Simulation summary

LaPdCd (No. 189) by r²SCAN → principal plasma energy ratio ħω_p,mid/ħω_p,max 0.73, solar absorptivity of a planar surface 40 %, luminous transmittance in daylight (10 nm film) 37 %, plasmonic FOM (−Re ε/Im ε) at 633 nm 0.51, optical reflectance for 633 nm light 62 %, polarised reflectance contrast ΔR at 633 nm 1 points
Ti5O2 (No. 15) by r2SCAN+rVV10 → principal plasma energy ratio ħω_p,mid/ħω_p,max 0.77, solar absorptivity of a planar surface 45 %, luminous transmittance in daylight (10 nm film) 20 %, plasmonic FOM (−Re ε/Im ε) at 633 nm 0.00, optical reflectance for 633 nm light 52 %, polarised reflectance contrast ΔR at 633 nm 6 points
Hf4ZrN4 (No. 87) by r²SCAN → principal plasma energy ratio ħω_p,mid/ħω_p,max 1, solar absorptivity of a planar surface 37 %, luminous transmittance in daylight (10 nm film) 24 %, plasmonic FOM (−Re ε/Im ε) at 633 nm 0.16, optical reflectance for 633 nm light 63 %, polarised reflectance contrast ΔR at 633 nm 10 points
Zr4CN3 (R-3m) by r²SCAN → principal plasma energy ratio ħω_p,mid/ħω_p,max 1, solar absorptivity of a planar surface 25 %, luminous transmittance in daylight (10 nm film) 77 %, plasmonic FOM (−Re ε/Im ε) at 800 nm 6.445, optical reflectance for 800 nm light 94 %, polarised reflectance contrast ΔR at 800 nm 3 points